Computed values

[SCAN+rVV10] Ge2PN3 (P21): harmonic mean of the directional hole effective masses = 0.530 m_e
[TPSSh] tetragonal TiPb2SiO6 (P4/mmm): calculated direct band gap = 1.623 eV
[MACE-MPA-0+D3(BJ) (machine-learned potential)] monoclinic ordered BeTe0.75S0.25 (Pm): bulk elastic modulus = 35 GPa
[PBEsol] Mg2Cd2STe3 (Cm), at 0.5 GPa (remark: doubtful): average ε∞ = 6.627, isotropically averaged refractive index n(λ → ∞) = 2.574
[PBEsol] tetragonal ordered CaS0.75Se0.25 (P4/mmm), P = 1.5 GPa: static dielectric constant κ = 11.5
[BEEF-vdW] monoclinic SnAu4Pd (C2/m), (010)-plane biaxial strain: +0.75%: calculated E_gap = 0.00 eV
[LDA] trigonal Ge2As2S5 (P-3m1): VRH shear modulus G = 38.04 GPa, Hill Young's modulus EH = 92.00 GPa, single-crystal elastic constant C11 = 139.0 GPa, single-crystal elastic constant C12 = 38.20 GPa, single-crystal elastic constant C13 = 27.31 GPa
[SevenNet-0 (machine-learned potential)] rhombohedral ordered PbSe0.2Te0.8 (R-3m): atomic volume = 34.3 Å^3/atom
[r²SCAN] tetragonal GaZn2Y3 (P4/mmm): DOS within ~0.2 eV of EF = 0.751 states/eV per atom, directionally averaged bare plasma frequency = 3.749 eV, ab-plane unscreened plasma frequency = 3.842 eV, unscreened plasma frequency along c = 3.555 eV, direction-averaged ρλ = 16.13 10⁻¹⁶ Ω m², in-plane ρ0 × λ (⊥ c) = 14.83 10⁻¹⁶ Ω m²
[PBEsol] tetragonal MgRb2SiTe4 (I-42m): enthalpy of formation = -0.71 eV atom⁻¹
[HSE06] tetragonal Al4IrSrSi2 (P4/mmm): calculated E_gap = 0.00 eV
[rVV10] trigonal Y4Sb2S3 (P-3m1): enthalpy of formation = -1.63 eV atom⁻¹